compound & space group & system & theory & remark & ionization energy [eV] \\
\hline
CuNbO3F & P-1 & (100) surface, ending in F over CuNbO2, from the bulk band edges & r2SCAN & - & 7.61 \\
SrSiN$_{2}$(010) slab & P2$_{1}$/c, no. 14 & terminated by Sr over N, from the bulk band edges & r2SCAN & - & 3.80 \\
Ga4SnSb2Se & I-42m & (101) surface, ending in half a plane of Sn over Ga, from the bulk band edges & HSE06 & - & 4.65 \\
Sr$_{2}$RhRuO$_{6}$(10-14) slab & R-3, no. 148 & terminated by half a layer of O over half a layer of O and Sr$_{2}$RhRuO$_{2}$, from the bulk band edges & r2SCAN & - & 5.24 \\
Ca4MgSe5 & R-3m & (10-17) surface, ending in half a plane of Mg over Se, from the bulk band edges & HSE06 & - & 5.21 \\
SrCu$_{2}$O$_{4}$(110) slab & I4$_{1}$/a, no. 88 & terminated by half a layer of Sr over O, from the bulk band edges & HSE06 & - & 6.47 \\
LaCuS$_{2}$(011) slab & P2$_{1}$/c, no. 14 & terminated by Cu over S, from the bulk band edges & r2SCAN & - & 4.83 \\
2H-CuFeO2 & P63/mmc & (11-20) surface, ending in CuFeO2 over CuFeO2, from the bulk band edges & r²SCAN+U & - & 4.77 \\
CsK$_{2}$Sc(PO$_{4}$)$_{2}$(01-11) slab & P-3m1, no. 164 & terminated by half a layer of CsO$_{2}$ over K, from the bulk band edges & HSE06 & - & 6.46 \\
AgIn5Te8 & P-42m & (001) surface, ending in half a plane of Ag over 2 Te, from the bulk band edges & HSE06 & - & 5.47 \\
α-calcium borohydride(011) slab & Fddd, no. 70 & terminated by B over 3 H, from the bulk band edges & HSE06 & - & 8.92 \\
RbBa$_{4}$Sb$_{3}$O(100) slab & I4/mcm, no. 140 & terminated by 2 Ba over Sb, from the bulk band edges & HSE06 & - & 2.58 \\
CuAlTeSe(010) slab & Cc, no. 9 & terminated by Cu over AlTeSe, from the bulk band edges & r2SCAN & - & 5.21 \\
half-Heusler YNiBi(100) slab & - & terminated by YBi over Ni, from the bulk band edges & r2SCAN & - & 3.33 \\
Sr$_{3}$PdIrO$_{6}$(110) slab & C2/c, no. 15 & terminated by SrO over O, from the bulk band edges & r2SCAN & - & 3.50 \\
Na$_{2}$Mg$_{2}$NiH$_{6}$(101) slab & Pnma, no. 62 & terminated by Na over 2 H (out of NaH$_{2}$), Na, Na (out of NaH$_{2}$) and NaH$_{3}$, from the bulk band edges & HSE06 & - & 3.11 \\
Ag$_{3}$Sn$_{2}$Ge$_{3}$P$_{6}$(211) slab & I-43m, no. 217 & terminated by Ag over 2 Sn, P, 2 P and Ge$_{2}$P$_{4}$, from the bulk band edges & r2SCAN & - & 5.15 \\
BiGeTe3 & P-31m & (10-12) surface, ending in Te over BiGe, Te, Te and Te, from the bulk band edges & HSE06 & - & 5.02 \\
BaTiV2O8 & P-3m1 & (10-12) surface, ending in O over O, from the bulk band edges & r2SCAN & - & 7.66 \\
Sr$_{2}$GaNbO$_{6}$(001) slab & I4/m, no. 87 & terminated by Sr$_{2}$O$_{2}$ over GaNbO$_{4}$, from the bulk band edges & HSE06 & - & 4.95 \\
Sr$_{3}$Lu$_{2}$O$_{6}$(101) slab & I4/mmm, no. 139 & terminated by O over Lu, from the bulk band edges & r2SCAN & - & 4.15 \\
CaBi$_{2}$PdO$_{6}$(10-14) slab & R3, no. 146 & terminated by O over 2 O, from the bulk band edges & HSE06 & - & 4.79 \\
Ba$_{2}$TbNbO$_{6}$(110) slab & I4/m, no. 87 & terminated by O over TbNbO$_{2}$, from the bulk band edges & r2SCAN & 4f levels left out & 5.69 \\
CsNiI3 & P63/mmc & (10-10) surface, ending in Cs over I, from the bulk band edges & HSE06 & - & 5.49 \\